Calculated properties

- anti-K2NiF4-type Ca4Sb2O, ε_biax = -1% in the (001) plane: r2SCAN lowest optical phonon frequency at Γ (imaginary shown as negative) 61.73 cm^-1
- Na3PaF8 [I4/mmm], +1.2% uniaxial strain along [001]: PBEsol lowest optical phonon frequency at Γ (imaginary shown as negative) 46.23 cm^-1, mean high-frequency relative permittivity 2.261, polarization-averaged long-wavelength refractive index 1.504, birefringence (ne − no) -0.012
- SnSSe, sheet: CHGNet 0.3.0 (machine-learned potential) lowest optical phonon frequency at Γ (imaginary shown as negative) 97.62 cm^-1
- HfMoN2 [P-3m1, No. 164]: PET-OMat-S (machine-learned potential) lowest optical phonon frequency at Γ (imaginary shown as negative) 135.2 cm^-1
- GeSi2 [Imm2]: GFN1-xTB (tight binding) lowest optical phonon frequency at Γ (imaginary shown as negative) 86.34 cm^-1
- ordered InP0.25As0.5Sb0.25 [R3m, No. 160]: PET-OMat-S (machine-learned potential) lowest optical phonon frequency at Γ (imaginary shown as negative) 28.84 cm^-1
- ordered Hf0.25Zr0.75Se2 [P-43m, No. 215]: MACE-MPA-0 (machine-learned potential) lowest optical phonon frequency at Γ (imaginary shown as negative) 46.53 cm^-1
- ordered Ga0.5Al0.5N [P3m1, No. 156], ε_biax = -1% in the (0001) plane: PET-OMat-S (machine-learned potential) lowest optical phonon frequency at Γ (imaginary shown as negative) 181.7 cm^-1
- WS2, sheet, +3% biaxial strain in its plane: MS2 lowest optical phonon frequency at Γ (imaginary shown as negative) 293.6 cm^-1
- ordered Ge0.75Si0.25 [C2/m, No. 12], uniaxial strain ∥ [001]: +2%: MACE-MPA-0 (machine-learned potential) lowest optical phonon frequency at Γ (imaginary shown as negative) 74.54 cm^-1
- SrSbFeMnO6 [R3, No. 146]: PET-OMat-S (machine-learned potential) lowest optical phonon frequency at Γ (imaginary shown as negative) 92.95 cm^-1
- Ag9Au5 [P3m1, No. 156]: PET-OMAD-S (machine-learned potential) lowest optical phonon frequency at Γ (imaginary shown as negative) 14.71 cm^-1
- TiO2 [P42/nmc]: PET-OMat-S (machine-learned potential) lowest optical phonon frequency at Γ (imaginary shown as negative) -60.48 cm^-1
- CuAu-ordered Ga2PAs [P-4m2]: PBE lowest optical phonon frequency at Γ (imaginary shown as negative) 85.34 cm^-1
- CsCl-type CaTl [Pm-3m], +1.12% shear strain between [001] and [110]: PBE+D3(BJ) lowest optical phonon frequency at Γ (imaginary shown as negative) 134.7 cm^-1
- ordered Cd0.75Zn0.25Te [P-43m, No. 215]: Stillinger-Weber (force field) lowest optical phonon frequency at Γ (imaginary shown as negative) 75.93 cm^-1